Computed values

Calculations on a (0 0 1)-oriented rock-salt NbC surface (Fm-3m, no. 225) (13.4 Å thick film) with DFT (PBE) yield a surface energy σ of 1.36 J m-2. In experiments on NbC (Fm-3m), the mean surface energy is 2.35 J/m². With DFT (PBE), we obtain for the (11-20) surface of Zn5S2Se2Te (R3m) (7.9 Å film) (remark: doubtful: it includes the strain energy of another functional's geometry) a surface energy σ of 0.30 J m-2. With DFT (PBEsol), we obtain for a (10-10)-oriented Sn2PbS3 surface (P-3m1, no. 164) (3.6 Å thick film) (remark: doubtful: it includes the strain energy of another functional's geometry) a surface energy σ of 0.58 J m-2. With DFT (PBE), we obtain for a (1 0 0)-oriented PtPdSi2 surface (Pmn21, no. 31) (7.1 Å thick film) a surface energy σ of 1.38 J m-2. Calculations on a (11-20)-oriented InSc2N3 surface (P3m1, no. 156) (6.9 Å thick film) with optB88-vdW (remark: doubtful: it includes the strain energy of another functional's geometry) yield a surface energy σ of 1.73 J m-2. With MACE-MPA-0 (machine-learned potential), we obtain for a (1 1 0)-oriented LiPdAgIn surface (F-43m, no. 216) (9.0 Å thick film) a surface energy σ of 0.82 J m-2. With DFT (r2SCAN), we obtain for a (1 1 0)-oriented InP surface (6.2 Å thick film) (remark: doubtful: it includes the strain energy of another functional's geometry) a surface energy σ of 0.77 J m-2. Measurements on the (110) surface of InP (F-43m) find a surface energy of 0.86 J/m² (single crystal, (110) face, indentation bend fracture). With DFT (r2SCAN), we obtain for a (11-20)-oriented Pb3Sn2SSe4 surface (R3m, no. 160) (6.4 Å thick film) a surface energy σ of 0.41 J m-2. With DFT (PBEsol), we obtain for a (1 0 0)-oriented YIrCoSi2 surface (I-4m2, no. 119) (9.9 Å thick film) (remark: doubtful: it includes the strain energy of another functional's geometry) a surface energy σ of 2.34 J m-2. With DFT (PBEsol), we obtain for a (11-20)-oriented CuPt-ordered InGaAs2 surface (R3m, no. 160) (4.2 Å thick film) a surface energy σ of 0.48 J m-2. Calculations on the (0001) surface plane of low quartz (SiO2) (5.5 Å thick film) with DFT (PBEsol) (remark: doubtful: it includes the strain energy of another functional's geometry) yield a surface energy σ of 2.34 J m-2. Measurements on SiO2 (quartz, P3121) find a mean surface energy of 0.78 J/m² (powder). With r2SCAN+SOC, we obtain for a (1 0 0)-oriented Mg3Zn2HgO6 surface (C2, no. 5) (14.7 Å thick film) (remark: doubtful: it includes the strain energy of another functional's geometry) a surface energy σ of 1.22 J m-2. With BLYP, we obtain for a (1 0 1)-oriented PtSi4 surface (P4/nbm, no. 125) (3.6 Å thick film) (remark: doubtful: it includes the strain energy of another functional's geometry) a surface energy σ of 0.27 J m-2. With RPBE, we obtain for a (0 1 0)-oriented ζ-Fe2N-type W2C surface (9.1 Å thick film) (remark: doubtful: it includes the strain energy of another functional's geometry) a surface energy σ of 3.11 J m-2. With DFT-LDA, we obtain for the (010) surface of HfZrO4 (P21/m) (7.2 Å film) (remark: doubtful: it includes the strain energy of another functional's geometry) a surface energy σ of 1.44 J m-2. Calculations on a (11-20)-oriented InScN2 surface (P3m1, no. 156) (3.5 Å thick film) with DFT (PBEsol) yield a surface energy σ of 1.41 J m-2.